NbCrO in P4/nmm, tetragonal by r2SCAN → volume 11.8 Å^3/atom
CuInSi2O6 in C2/c by HSE06 → calculated smallest direct gap 2.31 eV, calculated energy gap including spin-orbit interaction 2.29 eV
Al₂SrBaSi₂N₆ in Pmc2₁, orthorhombic by HSE06 → calculated smallest direct gap 3.82 eV, calculated energy gap including spin-orbit interaction 3.78 eV, crystallographic density Dx 4.67 g/cc, energy above the lowest-energy combination of other phases 55 meV per atom
GaV(P2O7)2 in P21 by r2SCAN+rVV10 → crystallographic density Dx 3.33 g/cc, energy above the lowest-energy combination of other phases 25 meV per atom, cohesive energy 5.43 eV atom⁻¹
SnP₂N₄(110) surface in Pna2₁, orthorhombic by r2SCAN+rVV10 → VBM depth below vacuum 5.24 eV
HfNa₂O₃ in C2/m, monoclinic by r2SCAN → calculated energy gap 5.44 eV
NiTe3 in C2/m, (201) surface, no spin by r2SCAN+rVV10 → electron work function 4.69 eV
ZrLi₂O₃ in C2/m, monoclinic by r2SCAN → G 45 GPa, elastic modulus 117 GPa
Al2Ge5O13 in P-1 by r2SCAN+rVV10 → formation enthalpy -2.25 eV atom⁻¹
CrAlO₃ in R3c, rhombohedral by r2SCAN → electron effective mass in the lightest direction 2.59 m₀, maximum directional electron effective mass 4.25 m₀, splitting between the lowest and next conduction bands at the conduction band minimum 0.47 eV, minimum CB to CB+1 separation ΔE_min around the CBM 0.29 eV, energy separation between the CBM and the opposite-spin conduction band edge 0.37 eV, smallest principal effective mass of holes 3.64 m₀
Al₇Ga₂Fe₃₅Si₂₆ in R3̄, rhombohedral by r2SCAN → bulk modulus 259 GPa
Ga3AsS3 in P2221 by r2SCAN+rVV10 → bulk modulus 54 GPa
Ti₁₆N₁₇ in P3̄m1, trigonal by r2SCAN+rVV10 → G 177 GPa, elastic modulus 441 GPa
BeGa2SiAs4 in I-4 by r2SCAN → bulk modulus 78 GPa
SrV2As2O8 in P4bm by r2SCAN+U → crystallographic density Dx 4.39 g/cc, energy above the lowest-energy combination of other phases 71 meV per atom
Sr₄Li₄Sb₃As(120) surface in Pmn2₁, orthorhombic by r2SCAN+rVV10 → surface energy 0.82 J/m2
BeMgSiB₅ in Cmce, orthorhombic by r2SCAN → formation enthalpy -0.09 eV atom⁻¹
WCu₂La₄O₈Se₂ in Ccce, orthorhombic by HSE06 → calculated energy gap 2.00 eV
LaHf2TaC2N2 in R-3m by r2SCAN → G 165 GPa, elastic modulus 403 GPa
TaCu₆O₈Cl(100) surface in Fm3̄m, cubic by r2SCAN+U+rVV10 → VBM depth below vacuum 6.07 eV
V₃Mg₄AgO₁₂ in I4̄2d, tetragonal by the study of doping limits (r2SCAN, against HSE06's band edges) → n-type doping limit below the CBM 2.01 eV
ZnY₃ in Pnma, orthorhombic by r2SCAN → total magnetic moment per atom 0.24 μB per atom
β-Ni₂ThP₂ by r2SCAN → volume 15.1 Å^3/atom
GaS in Pnnm, orthorhombic by r2SCAN → formation enthalpy -0.71 eV atom⁻¹ [experimental value: GaS (P63/mmc): formation enthalpy -50 kcal/mol, or -1.08 eV/atom (298 K)]